Computed values

[HSE06 at r2SCAN's lattice] bixbyite In2O3 (space group Ia-3), nearest-neighbor Mg_{In}–N_{O} pair, defect charge +2, C1 point symmetry: bond length N-O (at the defect) = 1.245 Å, mean distance from Mg to 3 O neighbours (for the defect's Mg) = 2.017 Å
[PBEsol at r2SCAN's lattice] HfO2 (hafnium oxide) (space group Pca21), nearest-neighbor N_{O}–Y_{Hf} pair, charge state 0, 3-fold coordinated O site, C1 symmetry: bond length N-O (at the defect) = 1.524 Å